DFT results

- transition state of the gas-phase protolysis PtH(MeCp)(CH3)2 + H2 → PtH2(MeCp)(CH3) + CH4, reaction path with 2S+1 = 1: ωB97X-D3(BJ) H-C distance (forming bond) 1.69 Å, H-C Mayer bond order (forming bond) 0.25